## La2MgCoO6 (space group R-3)
r²SCAN+U results
bulk modulus B0: 167 GPa

## YbPdGa (space group Pnma)
DFT (r2SCAN) results
bulk modulus B0: 88 GPa

## K₂ReF₆ (space group P-3m1)
DFT (r2SCAN) results
bulk modulus B0: 34 GPa

## CaLa2HfO6 (space group P21/c)
DFT (r2SCAN) results
bulk modulus B0: 142 GPa

## AgCuIn2Se4 (space group I-4)
r²SCAN+rVV10 results
bulk modulus B0: 59 GPa

## Zr₃Ni₁₂In (space group P4/mmm)
DFT (r2SCAN) results
bulk modulus B0: 184 GPa

## ScZr₃Zn₈ (space group R3m)
DFT (r2SCAN) results
bulk modulus B0: 107 GPa

## NbMo₂Se₄S₂ (space group R3m)
r²SCAN+rVV10 results
bulk modulus B0: 52 GPa